First-principles data

| Formula | Symmetry | System | Method | Result |
|---|---|---|---|---|
| HgMg$_3$Te$_4$ | Amm2 | ε_[001] = +2%, uniaxial | CAM-B3LYP | computed bandgap 4.26 eV |
| In$_2$B$_2$O$_4$SeS | Cm | - | optB88-vdW | volume 17.9 A^3/atom |